{"formula": "In2AlAs3", "sg": "C2221", "case": "(110) surface, 16.9 Å film", "xc": "DFT (PBEsol)", "electron affinity [eV]": 3.85}
{"formula": "At2Sn", "sg": "P63mc", "case": "ultrathin sheet, 3L", "xc": "TASK", "electron affinity [eV]": 3.09}
{"formula": "wolframite-type FeO4V", "sg": "P2/c", "case": "(001) facet, 9.5 Å thick", "xc": "r2SCAN meta-GGA", "remark": "not the ground state", "electron affinity [eV]": 5.77}
{"formula": "In3SeF7", "case": "sheet", "xc": "HSE06 hybrid DFT", "remark": "doubtful", "electron affinity [eV]": 4.04}
{"formula": "Hg4ZnSe4Te", "sg": "Imm2", "case": "(100) surface, 8.6 Å film", "xc": "DFT (PBEsol)", "electron affinity [eV]": 4.65}
{"formula": "BaO3Sn2", "sg": "C2/c", "case": "(110) facet, 15.0 Å thick", "xc": "DFT (PBEsol)", "electron affinity [eV]": 3.43}
{"formula": "ordered Ga2Se1.5Te1.5", "sg": "Cm", "case": "(010) facet, 8.1 Å thick", "xc": "HSE06 hybrid DFT", "electron affinity [eV]": 3.67}
{"formula": "Y2Cu2O5", "sg": "C2/m", "case": "(010) surface, 7.8 Å film", "xc": "HISS", "remark": "doubtful: this k-mesh is coarse for a metal", "electron affinity [eV]": 4.42}
{"formula": "rock-salt BaPo", "case": "(110) facet, 12.5 Å thick", "xc": "sX-LDA", "electron affinity [eV]": 2.84}
{"formula": "PbO", "sg": "P63mc", "case": "sheet, 4 layers", "xc": "r2SCAN meta-GGA", "remark": "doubtful", "electron affinity [eV]": 2.33}
{"formula": "CsPdRbSe2", "sg": "Imm2", "case": "(010) facet, 11.4 Å thick", "xc": "r2SCAN meta-GGA", "electron affinity [eV]": 3.64}
{"formula": "K2PtSb2", "sg": "Cmcm", "case": "(010) facet, 14.5 Å thick", "xc": "HSE06 hybrid DFT", "electron affinity [eV]": 1.82}
{"formula": "InN4Sc2Y", "sg": "Imma", "case": "(110) facet, 11.5 Å thick", "xc": "HSE06 hybrid DFT", "electron affinity [eV]": 1.98}
{"formula": "CoNbTe2", "sg": "P3m1", "case": "ultrathin sheet, 1 layer thick", "xc": "HSE06+D3(BJ)", "remark": "doubtful", "electron affinity [eV]": 4.32}
{"formula": "Ge3SiSn2", "sg": "I-4m2", "case": "(100) facet, 4.2 Å thick hydrogen-passivated film", "xc": "HSE06 hybrid DFT", "remark": "doubtful: this k-mesh is coarse for a metal", "electron affinity [eV]": 3.27}
{"formula": "Na2Li2CaBi2", "sg": "R-3m", "case": "(11-20) surface, 4.9 Å film", "xc": "HSE06 hybrid DFT", "electron affinity [eV]": 2.64}